formula  system  theory  remark  result
t-phase HfO2 (space group P42/nmc) with 6.25 cation% Ce  -1% biaxial strain relative to the polar phase's (001) plane, lowest-energy orientation for this phase, one Hf30Ce2O64 SQS cell  r2SCAN+rVV10  -  average dynamical charge of Ce, Born (transverse) 5.35 e; average dynamical charge of Hf, Born (transverse) 5.31 e; average dynamical charge of O, Born (transverse) -2.66 e
Ce-doped o-ZrO2 (Pca2₁) at 12.5% cation substitution with clustered dopants  fully relaxed Zr28Ce4O64 supercell  r2SCAN+rVV10  -  average dynamical charge of Ce, Born (transverse) 5.57 e; average dynamical charge of Zr, Born (transverse) 5.44 e; average dynamical charge of O, Born (transverse) -2.73 e
tetragonal (P42/nmc) HfO2 with Ce on 12.5% of the cation sites  clamped to the polar phase's (111) plane at +2% biaxial strain, in its own lowest orientation, one quasi-random Hf28Ce4O64 cell  r2SCAN+rVV10  the tetragonal cell is distorted, and is tetragonal only on average  average dynamical charge of Ce, Born (transverse) 5.35 e; average dynamical charge of Hf, Born (transverse) 5.27 e; average dynamical charge of O, Born (transverse) -2.64 e
ZrO2 in the polar orthorhombic Pca2_1 structure with Ce replacing 6.25% of the cations, the dopants filling adjacent (001) cation planes of the polar phase in turn  fully relaxed Zr30Ce2O64 supercell  r2SCAN+rVV10  -  average dynamical charge of Ce, Born (transverse) 5.54 e; average dynamical charge of Zr, Born (transverse) 5.41 e; average dynamical charge of O, Born (transverse) -2.71 e